First-principles data

Formula; Method; Remark; E_ads at the most favorable site, referenced to the isolated atom, positive for binding [eV]; Energy change from an adatom on the pristine sheet to the most stable site [eV]
one Nb atom on free-standing monolayer 1T-SnS2 with one S vacancy in the upper face; rev-vdW-DF2 on r2SCAN+rVV10 geometries; the same calculation in r2SCAN+rVV10 missed its lab check; 8.80; -2.67